Calculated properties

| Formula | Space group | Method | Result |
|---|---|---|---|
| ordered Ge0.8Si0.2Te | R3m | r2SCAN+rVV10 | heat of formation 0.00 eV per atom |
| BPH6 | R3 | HSE06 | calculated direct band gap 7.26 eV |
| V2O5 | P4/n | r²SCAN | G 31 GPa; E-modulus 69 GPa |
| HfNb2Cu | P4/nmm | r²SCAN | heat of formation -0.06 eV per atom |